two-atom system of uncharged N and Te in free space, lowest electronic state found, positive if the Te end is positive / scalar-relativistic r2SCAN / electric dipole moment at an internuclear distance of 1.6 Å: 2.72 D / electric dipole moment at an internuclear distance of 1.8 Å: 2.67 D
tritantalum pentanitride (Cmcm), iron replacing tantalum, on the 4c site with 6 N neighbours at a mean 2.08 Å / DD-RSH-CAM (remark: this method missed its lab check) / lowest thermodynamically stable charge state: -2 e
gaseous Se(SiH3)Cl⁻, doublet, anion of: chloro(silyl)selenium / ωB97X-D3(BJ) / zero-point energy EZP: 0.722 eV / lowest harmonic wavenumber ν̃_min: 78 cm-1 / highest vibrational frequency in the harmonic approximation: 2229 cm-1
BaTiO3 perovskite with 2 Ga on Ti sites and 1 oxygen vacancy per 8 f.u., lowest arrangement found, stress-free, space group P4mm, pseudocubic axes a ≤ b ≤ c, single domain at 0 K and fixed strain / LDA (remark: the same calculation in r2SCAN+rVV10 missed its lab check; the cell is polar, so this may be a frozen ferroelectric's response) / εr along b between E = −1 and +1 MV/cm: 98.6 / change in polarization along b on applying 1 MV/cm: 8.64 μC/cm2 / volumetric capacitive energy density at 1 MV cm⁻¹ along b: 3.59 J/cm³
one Li atom on free-standing monolayer 1T-ZrS2 with two S vacancies, one in each face and as close as they can be / r2SCAN+rVV10 (remark: this method missed its lab check; the empty opening is metastable; a site away from the opening is lower) / binding energy at the most stable site, relative to the free atom (positive = bound): 2.87 eV / energy relative to bulk Li at its deepest site: -1.25 eV / most favourable site energy, adatom on the perfect sheet taken as zero: 0.20 eV
amorphous InGaZnO4, Zn atom (bonded to 5 O; 2.49 Å from the defect) at interstitial H (charge +1; as a hydroxyl; nearest metals Ga at 2.3 Å, Zn at 2.5 Å, Zn at 2.5 Å, In at 2.6 Å and Zn at 2.7 Å) / LAK on r2SCAN geometries (remark: such values missed their lab check; a learned potential made the glass) / C_Q(⁶⁷Zn): 23.1 MHz
bixbyite-type In2O3(111) prehydroxylated with 3.4 OH/nm² in bridge sites, after uptake of 3.4 HCl/nm², removal of one surface atom as InCl3(g), 1.78 nm² cell / HSE06//r2SCAN+rVV10 (remark: not checked against measurements; a rebuilt layer, which a real surface needn't reach; an upper bound) / removal energy at the easiest site found, with any ligands taken from the surface: 2.95 eV
elemental silicon (Fd-3m), ordered alloy with Ge on 1 of 8 Si sites, neutral Si7Ge cell of symmetry P-43m, in shear on (111) along [11-2], other stresses relaxed / r2SCAN / strain normal to the shear plane at 42% shear strain: -1.8 % / strain normal to the shear plane at 45.5% shear strain: -2.6 %